formula	symmetry	case	method	remark	result
silicon (Si)	-	complex formed by an Au substitutional and a N substitutional (Au_Si–N_Si), charge +1, Cs symmetry, local vibrational mode: the highest of 2	HSE06 at r2SCAN's lattice	-	vibrational wavenumber in the harmonic approximation using a cell with 64 sites and a single k point 656 1/cm
aqueous conversion of [WO2(C2H4NO2)(OH)(H2O)] (distorted octahedral, singlet, ligand bound by 1 amine N and 1 carboxyl O) to [WO2(C2H5NO2)(OH)2(H2O)] (octahedral, singlet, ligand bound by 1 carboxyl O, protonated at amine N)	-	balanced by liquid water; ligand, in any protonation state: glycinate	r2SCAN-D4/SMD//B3LYP-D4 with no outer waters	not checked against measurements	standard Gibbs free energy change at 25 °C -8.1 kJ/mol
clean (0001) facet of Ru	-	reaction PhPO3H2 → C6H6O3P* + H* (by C-H scission; PhPO3H2 = phenylphosphonic acid), in-plane cell area 1.01 nm²	optB88-vdW//r2SCAN+rVV10	r2SCAN+rVV10 missed its lab check on barriers	surface reaction barrier starting from the adsorbed state 0.86 eV; energy of the transition state with respect to the separated reactants -2.18 eV
cubic nickel (Ni)	Fm-3m, cubic	bound vacancy–fluorine pair, ferromagnetic phase, 9 Ni in the first shell of F, counting vacancy creation, F2 gas as the fluorine source	PBEsol on rescaled RPBE geometries	not checked against measurements	solution energy E_sol excluding zero-point energy 0.67 eV; solution energy including RPBE zero-point energy 0.66 eV
uncovered (111) face of aluminum	-	Cl atom (in Cl3Si; bonded to Si, and to Al of the surface) of reacted SiCl4 (split into Cl3Si (on Al) and Cl (on Al)), adsorbed at a surface density of 0.91 × 10¹⁴ per cm²	PBEsol ΔSCF on r2SCAN+rVV10 geometries	its lab check passed, but had no case like this; other products may be lower	BE(Cl 2p3/2) relative to the Fermi edge with single-line experimental calibration 199.41 eV
V_O with 2 added H near the a-Al2O3/a-InGaZnO4 interface	-	0.7 Å deep in a-InGaZnO4, measured from interface 2	HSE06	one site in one model; a lower structure may be missing; the passivant doesn't stay bonded at the defect; an unsure charge correction; its depth differs with its charge; not checked against measurements	defect passivation energy, H2 molecule reference, mid-gap Fermi level of amorphous InGaZnO4 (negative = energy released) -4.18 eV
aqueous conversion of [CoCl3(H2O)3]⁻ (octahedral, quartet) to [CoCl3(H2O)]⁻ (tetrahedral, quartet)	-	any H2O consumed or released counted as liquid water	ωB97M-V/SMD//B3LYP-D4 with 12 explicit outer waters and a learned potential's vibrations	not checked against measurements; unsure by about 10 kJ/mol	standard Gibbs free energy change at 25 °C 3.0 kJ/mol
wz-GaN with a cation-site Lu concentration of 8.33%	-	σ = 0, single SQS configuration, Ga44Lu4N48	r2SCAN	the same calculation in r2SCAN+rVV10 missed its lab check	high-frequency dielectric constant perpendicular to the c axis 5.51; ε_∞ parallel to c 5.68
CCC adsorbed on Al/Co-terminated CoAl(110)	-	-	rev-vdW-DF2	this method missed its lab check; the program warned about an electronic state	formation energy referenced to gas-phase CH4 and H2 4.99 eV
gaseous Ir(CH2CHCH2)(CO)3	-	10 Pa in 100 Pa N2	unimolecular rate theory on r2SCAN-D4//PBE0-D3(BJ)	the same calculation in ωB97M-V missed its lab check on main-group rates	log10 of the upper limit to the total single-step unimolecular decomposition rate in s⁻¹ at 100 °C 3.6; log10 of the upper limit to the total single-step unimolecular decomposition rate in s⁻¹ at 200 °C 5.3; log10 of the upper limit to the total single-step unimolecular decomposition rate in s⁻¹ at 300 °C 6.1; log10 of the upper limit to the total single-step unimolecular decomposition rate in s⁻¹ at 400 °C 6.5
gas-phase reaction Hf(MeCp)2Me(OMe) + H2O → Hf(MeCp)Me(OH)(OMe) + MeCpH	-	-	PBE0-D3(BJ)	not checked against measurements	ΔH_298K for the reaction 10.5 kJ/mol; ΔS(298 K, 1 bar) for the reaction 65 J/(mol K)
methylated amorphous SiO2 (a model of SiOCH), with 2.8 Si-CH3 and 1.4 OH per nm², carrying the product of C-H* + RuO4 → C-(RuO4·H)*	-	reaction RuO2(OH)(μ-O)* + H2 → (RuO2(OH)(μ-O)·H2)* (with its H-H bond parted), cell footprint 1.45 nm², gas pressure set to 10 Pa	transition-state theory on rev-vdW-DF2//r2SCAN+rVV10	not checked against measurements; a higher saddle may lie on the way; a spin crossing wasn't calculated; one patch of a glass that a learned potential made; the path was followed in a higher electronic state; the slab may have a lower form; with estimated vibrations	log10 of the rate constant from the adsorbed state in s⁻¹ at 250 °C -1.7
a-InGaZnO4	-	reaction In-O + H2O → In-OH + H-O of one molecule with one In-O bond, at one 2.19 Å bond picked as typical, with the attacked In bonded to 6 O, and the leaving O to 4 In at angles of 108°, 112° and 139° to the bond, at the transition state	r2SCAN+rVV10	a learned potential made the glass; the attacked bond doesn't fully break	Bader effective charge of the In being attacked 1.99 e; q_Bader(leaving O) -1.32 e; partial charge (Bader) on the molecule's O -1.33 e; net Bader charge on the transferring H 0.62 e
monoclinic ZrO2, space group P21/c, doped with barium (6.25% of cation sites) and containing 3.12% compensating oxygen vacancies	-	epitaxially strained to the (111) plane of the polar phase at 0% biaxial strain, in its own lowest-energy orientation, single Zr30Ba2O62 SQS	PBEsol	not checked against measurements; the monoclinic phase is strongly distorted	mean static relative permittivity at constant strain 22.8; clamped static out-of-plane κ for a long axis about 55° and a 2-fold axis about 55° to the film normal, the normal lying in the obtuse angle 25.1; average high-frequency dielectric constant ε_∞ 5.46; ε_min^S (static, smallest principal value) 20.8; intermediate principal clamped static permittivity ε^S 22.4; maximum principal static dielectric constant, strain-clamped 25.3
second transition state in the aqueous oxidation of the Si-Si bond of Si(SiH3)2F-SiH3 (a cluster model of silicon) by HO2⁻	-	3 further explicit waters, etchant at 1 mol/L, multistep oxidation; at this point: Si-O forms and Si-O breaks	ωB97M-V/SMD//B3LYP-D4	-	WBI of the Si–Si bond to the leaving group 0.95; net atomic charge of the silicon centre from intrinsic atomic orbitals 0.54 e; IAO partial charge of the leaving silicon atom 0.42 e
clean (110) facet of W	-	reaction Ta(NMe2)5 → Ta(NMe2)4* + NMe2* (Ta(NMe2)5 = pentakis(dimethylamido)tantalum) at a full inhibitor layer of butanethiol (bound by BuSH → C4H9* + S* + ½ H2; 2.7 per nm²), cell footprint 1.48 nm², gas pressure set to 10 Pa	transition-state theory on rev-vdW-DF2//r2SCAN+rVV10	not checked against measurements; an unconfirmed saddle; the inhibitors move aside, over an unknown barrier; with estimated vibrations	activation energy for reaction out of the adsorbed state from the Arrhenius equation at 250 °C 1.94 eV; log10 of the rate constant from the adsorbed state in s⁻¹ at 250 °C -9.1; log10 of the site-normalized forward reaction rate in s⁻¹ at 250 °C, treating the reaction as irreversible -17.9